Simulation summary

Measurements on Y2O3 (Ia-3) at ambient pressure find a band gap of 5.6 eV (approximate). Calculations on Gd2S3-type yttrium sesquioxide (at 7.5 GPa) with HSE06 yield a computed band gap of 4.24 eV.
Calculations on Mo₂Zr₂S₅Te₃ [P3m1, trigonal] with LDA yield a computed band gap of 0.00 eV.
Calculations on In₂SnGeGa₂Se₆ [Amm2, orthorhombic] (+1.5% biaxial strain in the (001) plane) with HSE06 yield a computed band gap of 0.00 eV.
Calculations on COSe [R3m, rhombohedral] with HSE06+D3 yield a computed band gap of 5.30 eV.
Calculations on SrFe₂ZrO₆ [P4/mmm, tetragonal] with HSEsol yield a computed band gap of 0.00 eV.
With HSE06, we obtain for Zn2Sb2O7 [C2/m] a computed band gap of 3.46 eV.
Calculations on TiIrRhAl [I4̄m2, tetragonal] with r²SCAN yield a computed band gap of 0.00 eV.
With r²SCAN, we obtain for Nb₃CrC₂N₂ [P3m1, trigonal] (no spin) a computed band gap of 0.00 eV.